Calculated properties

Crystal; Symmetry; Case; Method; Result
Tl2PbGeS4; P21/c; (010) surface, ending in Tl over S, 2 S (out of GeS2), Ge (out of GeS2), TlPb, S, S, TlPb, Tl, S, GeS2 and GeS2; r2SCAN+rVV10; outward relaxation of surface Tl atoms relative to the slab center -0.12 Å
Ba2SrO3; P-3m1; (10-10) surface, ending in BaO over SrO, from the bulk band edges; HSE06; VBM depth below vacuum 4.1 eV
GaSr3N3; P63/m, No. 176; Sr antisite on the Ga site, in the growth that favours it most; r2SCAN with HSE06 band edges; formation energy for E_F in the middle of the band gap 3.14 eV
alpha-zinc pyrovanadate; -; H interstitial defect; r2SCAN with HSE06 band edges; "no. of unpaired electrons for defect charge +1 0.00; no. of unpaired electrons for defect charge 0 1"
Al3YCl12; P3112, No. 151; (10-12) face, outermost layer Cl, subsurface 2 Cl, from the bulk band edges; r2SCAN+rVV10; VBM depth below vacuum 8.4 eV
(V0.75Cr0.25)2O3; C2/c, No. 15; substitutionally disordered alloy; r2SCAN+U; "heat of mixing 6.3 meV/atom; Ω (regular solution model) 0.083 eV per shared site; net magnetic spin moment μ_spin 0.00 μB per atom; crystal density 4.98 g/cm^3; relative volume of mixing ΔV_mix/V_Vegard 0.0 %"
tantalum hemicarbide (Ta2C); Pnma, No. 62; (101) face, outermost layer Ta, subsurface Ta and Ta; r²SCAN; outward relaxation of surface Ta atoms relative to the slab center -0.13 Å
Cd4Te3S; Pmm2; -; r2SCAN+rVV10; enthalpy of formation -0.6 eV atom⁻¹